Computed values

## CH3-functionalized a-SiO2 with 4.1 Si-CH3 sites per nm², C atom (in a molecule with no bond to the surface; bonded to H, C and 2 Co) of intact adsorbed dicobalt hexacarbonyl tert-butylacetylene, coverage 0.69 per nm²
r²SCAN+rVV10 results
remark: one small patch, and a learned potential made the glass
bond length C-H: 1.08 Å
bond length C-C: 1.34 Å
shortest bond length C-Co: 1.94 Å
longest bond length C-Co: 1.95 Å
height above the adsorbate-free surface's top heavy atom: 1.2 Å

## hydroxylated alpha-phase Al2O3 (0001) with 15.3 × 10¹⁴ bridging OH groups per cm², C atom (in C2H5S; bonded to 2 H, C and S) of the adsorbed product of the step OH* + EtSH → SEt* + H2O, coverage 0.73 per nm²
r²SCAN+rVV10 results
remark: the product may have lower forms
bond length C-H: 1.09 Å
bond length C-C: 1.52 Å
bond length C-S: 1.83 Å
height above the adsorbate-free surface's top heavy atom: 2.4 Å

## bare AlN(10-10), C atom (bonded to H and 2 C; one of 5 alike) of intact adsorbed aniline, coverage 1.08 per nm²
r²SCAN+rVV10 results
bond length C-H: 1.08 Å
bond length C-C: 1.39 Å
height above the adsorbate-free surface's top heavy atom: 3.0 Å

## pristine RuAl (110) facet, C atom (bonded to 3 H and B) of intact adsorbed BMe3, coverage 1.00 per nm²
r²SCAN+rVV10 results
bond length C-H: 1.10 Å
bond length C-B: 1.65 Å
height above the adsorbate-free surface's top heavy atom: 2.6 Å

## gaseous 2,4-dimethyl-1,3-pentadiene (Hdmpd), C atom (bonded to 2 H and C), isolated molecule
r²SCAN+rVV10 results
bond length C-H: 1.08 Å
bond length C-C: 1.34 Å

## hydroxylated monoclinic HfO2(-111) surface (2.3 terminal OH/nm², 2.3 bridging OH/nm²), C atom (in C4H12NSi; bonded to 3 H and Si; one of 2 alike) of the adsorbed product of the step O-H* + SiMe2(NMe2)2 → O-SiMe2(NMe2)* + HNMe2, coverage 0.76 per nm²
r²SCAN+rVV10 results
remark: the product may have lower forms
bond length C-H: 1.09 Å
bond length C-Si: 1.87 Å
height above the adsorbate-free surface's top heavy atom: 2.8 Å

## Mo(110) with half a monolayer of O adsorbed at three-fold hollows in a (2×1) pattern, C atom (in C3H3N2; bonded to H, C and N; one of 2 alike) of reacted imidazole (split into C3H3N2 (on Mo) and H (on Mo)), coverage 0.89 per nm²
r²SCAN+rVV10 results
remark: other products may be lower
bond length C-H: 1.08 Å
bond length C-C: 1.36 Å
bond length C-N: 1.39 Å
height above the adsorbate-free surface's top heavy atom: 2.0 Å

## clean Rh(111), C atom (bonded to H, C and 2 Co) of intact adsorbed dicobalt hexacarbonyl tert-butylacetylene, coverage 1.01 per nm²
r²SCAN+rVV10 results
remark: at best metastable, as a reacted form is lower
bond length C-H: 1.08 Å
bond length C-C: 1.33 Å
shortest bond length C-Co: 1.94 Å
longest bond length C-Co: 1.95 Å
height above the adsorbate-free surface's top heavy atom: 3.6 Å

## bare Ru(0001), C atom (bonded to H and 2 C, and to Ru of the surface; one of 2 alike) of intact adsorbed thiophene, coverage 0.99 per nm²
r²SCAN+rVV10 results
remark: at best metastable, as a reacted form is lower
bond length C-H: 1.08 Å
shortest bond length C-C: 1.43 Å
longest bond length C-C: 1.46 Å
bond length C-Ru (to the surface): 2.25 Å
height above the adsorbate-free surface's top heavy atom: 2.2 Å

## amorphous InGaZnO4 surface with OH at an areal density of 6.9 nm⁻², C atom (in C6H17N2OZr; bonded to 2 H, N and C; one of 2 alike) of the adsorbed product of the step O-Zr(NEtMe)3* + H2O → O-Zr(NEtMe)2(OH)* + HNEtMe (earlier: Zr(NEtMe)4 binds at O-H and loses NEtMe as HNEtMe), coverage 0.86 per nm²
r²SCAN+rVV10 results
remark: one small patch, and a learned potential made the glass; the surface is metastable, as it has a lower form; the product may have lower forms
bond length C-H: 1.10 Å
bond length C-N: 1.45 Å
bond length C-C: 1.52 Å
height above the adsorbate-free surface's top heavy atom: 2.4 Å

## clean NiSi(010) (Pnma setting, b the shortest axis), C atom (bonded to 2 H, C and S) of intact adsorbed EtSH, coverage 0.89 per nm²
r²SCAN+rVV10 results
remark: the thin slab distorts; the surface is metastable, as it has a lower form; at best metastable, as a reacted form is lower
bond length C-H: 1.09 Å
bond length C-C: 1.51 Å
bond length C-S: 1.83 Å
height above the adsorbate-free surface's top heavy atom: 3.5 Å

## clean W(110), C atom (in C6H6N; bonded to H and 2 C, and to W of the surface; C-C 1.43 to 1.46 Å, C-surface W 2.49 Å) of the adsorbed product of the step aniline → NHPh* + H* (aniline dissociates at a bond to H), coverage 0.88 per nm²
r²SCAN+rVV10 results
remark: the product may have lower forms
bond length C-H: 1.09 Å
height above the adsorbate-free surface's top heavy atom: 2.1 Å